| Compound | Space group | Case | experiment | Theory | Remark | Surface energy [J/m²] |
|---|---|---|---|---|---|---|
| (11-20)-oriented PtFeO<sub>2</sub> surface | R-3m | 8.3 Å film | - | WC | doubtful: it includes the strain energy of another functional's geometry | 1.36 |
| (10-10)-oriented Ag<sub>3</sub>Sn surface | P6<sub>3</sub>/mmc | 10.3 Å film | - | HSE06 hybrid DFT | doubtful: it includes the strain energy of another functional's geometry | 0.69 |
| (010)-oriented WPt<sub>2</sub>Ge<sub>3</sub> surface | Pmc2<sub>1</sub> | 9.3 Å film | - | HSE06 hybrid DFT | doubtful: it includes the strain energy of another functional's geometry | 2.47 |
| (010)-oriented Hf<sub>5</sub>Zn surface | Cmmm | 19.4 Å film | - | HISS | doubtful: it includes the strain energy of another functional's geometry | 2.12 |
| (10-10)-oriented ZnTe surface | P6<sub>3</sub>mc | 7.4 Å film | ZnTe (F-43m): surface energy = 0.56 J/m² ((110) face, fracture energy, fracture experiments) | r2SCAN meta-GGA | - | 0.36 |
| (100)-oriented Ca<sub>4</sub>Zn<sub>3</sub>In surface | I4/mmm | 10.4 Å film | - | r2SCAN+D3(BJ)-ATM | - | 0.83 |
| (110)-oriented WPt<sub>4</sub> surface | I4/m | 13.2 Å film | - | r2SCAN+D3(BJ)-ATM+SOC | doubtful: it includes the strain energy of another functional's geometry | 2.66 |
| K2CdGeSe4 | I-42m | (001) surface, 16.9 Å film | - | r2SCAN+D3(BJ)-ATM | - | 0.87 |
| Mg3Sc3CuGe2 | P-62m | (10-10) surface, 18.1 Å film | - | GGA-PBEsol | - | 1.36 |
| (10-10)-oriented Li<sub>3</sub>CeSb<sub>2</sub> surface | P-3m1 | 11.8 Å film | - | PET-OMat-S (machine-learned potential) | - | 0.84 |
| (001)-oriented AuCu<sub>3</sub>Al<sub>2</sub> surface | I4<sub>1</sub>/amd | 11.5 Å film | - | GGA-PBEsol | - | 1.85 |
| (100)-oriented TiV<sub>2</sub>Mn surface | Immm | 5.8 Å film | - | GGA-PBEsol | - | 2.97 |